| compound | symmetry | case | functional | work function [eV] |
|---|---|---|---|---|
| SnIn₂PdBa | I4mm | (001) face, terminated by half a plane of Ba over Pd | DFT (r2SCAN) | 1.7 |
| SnCr₈Cu₃S₁₆ | R3m | (101̄4) face, terminated by half a plane of Cr₄S₈ over CuSn, Cr₄S₈ and 2 Cu | DFT (r2SCAN) | 5.5 |
| CaLaCuAl7 | P4mm | (001) surface, ending in Ca over Al | DFT (r2SCAN) | 2.4 |
| NiCo₄Sc₅ | P4/mmm | (001) face, terminated by Sc over Co | DFT (r2SCAN) | 3.5 |
| InPd₂Pr₂ | P4/mbm | (110) face, terminated by half a plane of In over Pr | DFT (r2SCAN) | 3.6 |
| NiTeF2 | P2/c | (30-1) surface, ending in F over NiTe | r2SCAN+rVV10 | 4.8 |
| Rh₂CrTe₄ | C2/m | (100) face, terminated by Cr over 2 Te | DFT (r2SCAN) | 3.6 |
| Ta₇AlN₈ | Fm3̄m | (311) face, terminated by half a plane of Ta over N | DFT (r2SCAN) | 3.6 |
| ZrRu6P4 | P-6m2 | (0001) surface, ending in ZrRu3P over Ru3P3 | DFT (r2SCAN) | 4.5 |
| marcasite-type nickel diselenide | - | (110) face, terminated by Se over Se and 2 Ni | DFT (r2SCAN) | 5.6 |
| Zn₃Pt₄Mn | I4/mmm | (114) face, terminated by Zn3Pt4Mn over Zn3Pt4Mn | DFT (r2SCAN) | 4.9 |
| InLa₂Ge₂ | P4/mbm | (100) face, terminated by Ge over La | DFT (r2SCAN) | 3.1 |